Computed values

Task: estimate the SevenNet-l3i5 (machine-learned potential) result for tetragonal VIrO₄ (space group P4̄2₁m) (remark: doubtful: it relaxed to a cell whose proportions differ from the given one's by over 8%).
Answer: bulk modulus 215 GPa

Task: estimate the SevenNet-0 (machine-learned potential) result for orthorhombic MoNbN₂ (space group Pmm2).
Answer: bulk modulus 284 GPa